Computed values

compound & symmetry & functional & result \\
\hline
LaMn4Si2 & P42/mnm & DFT-r2SCAN & g(E$_{F}$) 0.42 per eV per atom \\
CaY2Sn9 & P4/mmm & DFT-r2SCAN & CIE L* 90; a* coordinate in CIELAB color space 0.00; CIELAB b* 3; C* value in CIELAB color space 3 \\